With r2SCAN meta-GGA, we obtain for Li₂HgSiS₃Se [No. 9] an atomic volume of 21.8 Å³ per atom.